With DFT-PBEsol, we obtain for Pb2SnTiO6 [P21/c, monoclinic] (-1.5% biaxial strain in the (001) plane) a longest distance from Pb to its first shell of neighbours of 2.891 Å and a strain normal to the (001) plane of 1.335 %.